{"formula": "α-cristobalite SiO2(101) slab with single (Q3) silanols at a coverage of 4.9 nm⁻²", "case": "surface O atom (bonded to Si, and to Hf of the adsorbate; 0.1 Å above the adsorbate-free surface's top heavy atom) beside reacted Hf(NEtMe)4 (turned into C12H34HfN4 (with H2 from the slab, on O)), at a coverage of 0.61/nm²", "xc": "r²SCAN+rVV10", "remark": "other products may be lower", "internuclear distance of the oxygen-silicon bond [Å]": 1.61, "length of the O-Hf bond to the adsorbed species [Å]": 1.99}
{"formula": "Co substitutional at the S site of freestanding single-layer 2H-MoS2", "xc": "r²SCAN+rVV10", "remark": "a lower bound, as the guest's own compounds aren't counted; not checked against measurements", "defect formation energy in the neutral charge state, Mo-rich limit, hcp Co reference [eV]": 2.72, "defect formation energy in the neutral charge state, S-rich limit, hcp Co reference [eV]": 4.10}
{"formula": "hafnium(IV) silicate", "sg": "I4_1/amd", "case": "Si monovacancy, charge -2, spin 1, about C2 symmetry, nucleus: Si with 4 O at 1.62 to 1.63 Å, 3.73 Å from the atom with the most spin, mean of 2 alike", "xc": "PBEsol on HSE06 geometries", "remark": "this charge is never the stable one", "spin-up minus spin-down electron count in the atom's Voronoi cell [electrons]": 0.011}
{"formula": "BHF(a) → BF(a) + H(a) on the W(110) facet", "xc": "harmonic transition-state theory on RPBE//rev-vdW-DF2", "200 °C forward rate constant, log10(k/s⁻¹)": 12.0, "300 °C forward rate constant, log10(k/s⁻¹)": 12.1, "400 °C forward rate constant, log10(k/s⁻¹)": 12.2, "log10(k_rev/s⁻¹) at 300 °C, per site at unit coverages": 9.5}